DFT (r2SCAN) predicts that monoclinic AuNi$_{2}$Ba$_{8}$ in C2/m has a stiffness matrix element C$_{44}$ of 8.6 GPa, a stiffness matrix element C$_{55}$ of 4.8 GPa, a stiffness matrix element C$_{66}$ of 8.9 GPa, a stiffness matrix element C$_{15}$ of -3.6 GPa, a stiffness matrix element C$_{25}$ of 1.3 GPa and a stiffness matrix element C$_{35}$ of -0.4 GPa.
DFT (r2SCAN) predicts that orthorhombic AgLa$_{4}$SiN in Cmcm has an Ag-site V$_{zz}$ of 21.5 ×10²¹ V/m², an EFG asymmetry parameter η at the Ag site of 0.04, a Si-site V$_{zz}$ of -1.33 ×10²¹ V/m², an EFG asymmetry parameter η at the Si site of 0.21, a N-site V$_{zz}$ of 2.43 ×10²¹ V/m² and an EFG asymmetry parameter η at the N site of 0.02.